At the r2SCAN+U+rVV10 level, MoO(OH) (space group P2₁/m) shows a mean Bader charge (Mo) of 1.96 e, a mean Bader charge (O) of -1.31 e and a mean Bader charge (H) of 0.65 e.
At the r²SCAN level, Ag₃Bi₃AlS₈ (space group R3̄m) shows a mean Bader charge (Ag) of 0.53 e, a mean Bader charge (Bi) of 1.33 e, a mean Bader charge (Al) of 2.33 e and a mean Bader charge (S) of -0.99 e.
According to r2SCAN+U, Tl₂MgVF₆ (space group Fm3̄m) has a mean Bader charge (Tl) of 0.87 e, a mean Bader charge (Mg) of 1.80 e, a mean Bader charge (V) of 1.63 e and a mean Bader charge (F) of -0.86 e.
According to r²SCAN, Na₃GaS₃ (space group P2₁/c) has a mean Bader charge (Na) of 0.86 e, a mean Bader charge (Ga) of 1.26 e and a mean Bader charge (S) of -1.28 e.
At the r²SCAN level, Y₂Pd₅Cu (space group Pbam) shows a mean Bader charge (Y) of 1.71 e, a mean Bader charge (Pd) of -0.66 e and a mean Bader charge (Cu) of -0.14 e.
At the r²SCAN level, Ti₂CuB₂ (space group Cmmm) shows a mean Bader charge (Ti) of 1.45 e, a mean Bader charge (Cu) of -0.81 e and a mean Bader charge (B) of -1.04 e.
At the r2SCAN+rVV10 level, TlTaSe₃ (space group Pnma) shows a mean Bader charge (Tl) of 0.61 e, a mean Bader charge (Ta) of 1.91 e and a mean Bader charge (Se) of -0.84 e.
At the r2SCAN+U level, PbNi(SO₄)₂ (space group C2/m) shows a mean Bader charge (Pb) of 1.61 e, a mean Bader charge (Ni) of 1.48 e, a mean Bader charge (S) of 4.09 e and a mean Bader charge (O) of -1.41 e.
According to r2SCAN+rVV10, C₁₈H₁₄N₂O₄Zn (space group C2/c) has a mean Bader charge (N) of -1.36 e, a mean Bader charge (H) of 0.09 e, a mean Bader charge (Zn) of 1.31 e, a mean Bader charge (C) of 0.29 e and a mean Bader charge (O) of -1.26 e.
At the r2SCAN+rVV10 level, C₁₈H₁₅N₃O (space group P1̄) shows a mean Bader charge (C) of 0.24 e, a mean Bader charge (H) of 0.07 e, a mean Bader charge (O) of -1.25 e and a mean Bader charge (N) of -1.35 e.
According to r2SCAN+rVV10, C₁₆H₁₂F₄N₂ (space group P2₁/c) has a mean Bader charge (C) of 0.28 e, a mean Bader charge (H) of 0.07 e, a mean Bader charge (N) of -1.23 e and a mean Bader charge (F) of -0.69 e.
According to r²SCAN, CaMgPd₅P₂ (space group P4/mmm) has a mean Bader charge (Ca) of 1.43 e, a mean Bader charge (Mg) of 1.60 e, a mean Bader charge (Pd) of -0.46 e and a mean Bader charge (P) of -0.36 e.
At the r²SCAN level, YVGe (space group P4/nmm) shows a mean Bader charge (Y) of 1.45 e, a mean Bader charge (V) of 0.55 e and a mean Bader charge (Ge) of -2.01 e.
According to r²SCAN, ordered Sr₀.₅Ca₀.₅GaSi (space group P6₃/mmc) has a mean Bader charge (Sr) of 1.33 e, a mean Bader charge (Ca) of 1.38 e, a mean Bader charge (Ga) of -0.46 e and a mean Bader charge (Si) of -0.89 e.
According to r²SCAN, Ca4RhAg (space group C2/c) has a mean Bader charge (Ca) of 1.17 e, a mean Bader charge (Rh) of -2.39 e and a mean Bader charge (Ag) of -2.29 e.
According to r2SCAN+rVV10, Tl₂AgUS₄ (space group P2/m) has a mean Bader charge (Tl) of 0.60 e, a mean Bader charge (Ag) of 0.50 e, a mean Bader charge (U) of 2.14 e and a mean Bader charge (S) of -0.96 e.